crystal & case & method & remark & result \\
\hline
amorphous Si3N4 with 4.3 NH2 and 4.3 NH per nm² & reaction [C2H5S2]* + Ru(tmm)(CO)3 → [C2H5S2]Ru(tmm)(CO)2* + CO (Ru(tmm)(CO)3 = tricarbonyl(trimethylenemethane)ruthenium) at a full inhibitor layer of 1,2-ethanedithiol (bound by ethanedithiol + NH2* → C2H5S2* + NH3; 3.4 per nm²), 1.16 nm² cell, gas at 10 Pa & transition-state theory on HSE06-D3(BJ)//r²SCAN+rVV10 & not checked against measurements; its edge-sharing tetrahedra may be unusually reactive; one patch of a glass that a learned potential made; the reference layer relaxed to a lower form; the slab has a lower form; with estimated vibrations & kB T² d ln k_des/dT for the gaseous product at 250 °C 0.13 eV; lg(k_des/s⁻¹) for gaseous product desorption, T = 250 °C 13.0 \\
a-HfO2 slab with 6.7 surface OH per nm² & reaction O-H* + SiH3Cl → O-SiH3* + HCl, 1.19 nm² cell, gas at 10 Pa & transition-state theory on HSE06-D3(BJ)//r²SCAN+rVV10 & not checked against measurements; one patch of a glass that a learned potential made; other bonds change too & kB T² d ln k_des/dT for the gaseous product at 250 °C 0.31 eV; lg(k_des/s⁻¹) for gaseous product desorption, T = 250 °C 12.2 \\
SiOCH model surface of methylated a-SiO2 (2.8 Si-CH3/nm², 1.4 OH/nm²) & reaction Mo(PhEt)2 → Mo(PhEt)* + PhEt (Mo(PhEt)2 = bis(ethylbenzene)molybdenum), 1.45 nm² cell, gas at 10 Pa & transition-state theory on ωB97M-V//r²SCAN+rVV10 & not checked against measurements; one patch of a glass that a learned potential made; the slab may have a lower form & kB T² d ln k_des/dT for the gaseous product at 250 °C 0.70 eV; lg(k_des/s⁻¹) for gaseous product desorption, T = 250 °C 11.0 \\
bare TiN(100) & reaction [C3H4F3S]* + MoCl5 → Cl* + [C3H4F3S]MoCl4 at a full inhibitor layer of CF3C2H4SH (bound by CF3C2H4SH → C3H4SF3* + ½ H2; 5.6 per nm²), less one molecule per cell,, 1.78 nm² cell, gas at 10 Pa & transition-state theory on optB88-vdW//r²SCAN+rVV10 & not checked against measurements; in the adsorbed product the ligand only bridges to the surface; other bonds change too; with estimated vibrations & kB T² d ln k_des/dT for the gaseous product at 400 °C 1.24 eV; lg(k_des/s⁻¹) for gaseous product desorption, T = 400 °C 12.0 \\